{"formula": "orthorhombic Sn6SiGe3", "sg": "Imm2", "xc": "LDA", "DOS within ~0.2 eV of EF [states/eV per atom]": 0.116}
{"formula": "tetragonal InMn2Rh3", "sg": "P4/mmm", "case": "uniaxial ε_[001] = +1.6%, ε⊥ = 0", "xc": "PBEsol", "net spin moment [μB per atom]": 1.38}
{"formula": "rhombohedral WMoSi3C5", "sg": "R3m", "case": "(0001) biaxial strain, ε = -3%", "xc": "MN15-L", "DOS within ~0.2 eV of EF [states/eV per atom]": 0.360}
{"formula": "orthorhombic Sr4TaSbN2O6", "sg": "Amm2", "xc": "LDA", "remark": "doubtful: it includes the strain energy of another functional's geometry", "formation energy per atom [eV/atom]": -2.53}
{"formula": "rutile-type RuO2", "case": "(001)-plane biaxial strain: -3%, cell clamped out of plane", "xc": "GFN1-xTB (tight binding)", "strain energy [meV atom⁻¹]": 22.60, "average in-plane stress (σxx + σyy)/2 (tensile > 0) [GPa]": -13.10}
{"formula": "triclinic CaSnCd2O4", "sg": "P1", "xc": "OFR2", "remark": "doubtful: it includes the strain energy of another functional's geometry", "formation energy per atom [eV/atom]": -1.56}
{"formula": "rhombohedral Zn2In2S5", "sg": "R3m", "case": "(11-20) biaxial strain, ε = -0.75%", "xc": "HSE06+D3", "lattice constant c [Å]": 45.03, "mass density [g/cm^3]": 4.437, "nearest-neighbor distance averaged over all atoms [Å]": 2.377, "minimum first-shell distance around S [Å]": 2.231, "maximum first-shell S–neighbour separation r_max [Å]": 2.572, "out-of-plane strain normal to (11-20) [%]": 0.678, "lab value": "unstrained Zn2In2S5 (hexagonal, polytype III_a, R3m): c = 46.27 Å"}
{"formula": "rhombohedral VWTa2C4", "sg": "R-3m", "xc": "LDA (VWN)", "DOS within ~0.2 eV of EF [states/eV per atom]": 0.370}